Calculated properties

Within HSE06-D3(BJ)//r²SCAN+rVV10 with a ωB97M-V cluster correction, the etch step (*O)2SiF2 + HF(g) → (*O)SiF3 + *OH (HF breaking the Si-O back bond; once the site has reacted with 1 HF) on α-cristobalite SiO2(101) with 4.9 NH2 per nm² (1.63 nm² cell) (remark: r2SCAN+rVV10 missed its lab check on barriers; the surface is metastable, as it has a lower form) is found to have an activation barrier (from the adsorbed state) of 1.41 eV, a transition-state energy (relative to the separated reactants) of 0.81 eV and a reverse barrier of 0.92 eV.